Calculated properties

Crystal & Space group & Case & observed & Theory & Remark & Mean electron effective mass [m_e] \\
\hline
ScAlN$_{2}$O$_{8}$ & C2 & - & - & revPBE & doubtful & 5.13 \\
BiFe$_{2}$AlO$_{6}$ & R3 & -4.5% biaxial strain in the (0001) plane, other dimensions held & - & PBE & doubtful & 1.90 \\
In$_{3}$P$_{2}$As & Pmm2 & -1% biaxial strain in the (001) plane & - & PBEsol & doubtful: the gap is so narrow that the bands may be inverted & 0.02 \\
Ge3SSe2 & I4/mmm & - & - & optB88-vdW & doubtful: the gap is so narrow that the bands may be inverted & 0.12 \\
TiO$_{2}$ & P3$_{2}$21 & +2.4% biaxial strain in the (0001) plane & unstrained TiO2 (anatase, I41/amd): electron mass 1 m_e (approximate) & PBE & - & 1.19 \\
orthorhombic CsPbBr3 & Pnma & +1% uniaxial strain along [100] & - & PBEsol & doubtful: the result may have an error that comes from the set-up or the analysis & 0.61 \\
PbZnSeTe & P3m1 & - & - & PBE & - & 0.37 \\
HfSiC$_{2}$ & P6$_{3}$mc & - & - & AM05 & - & 0.49 \\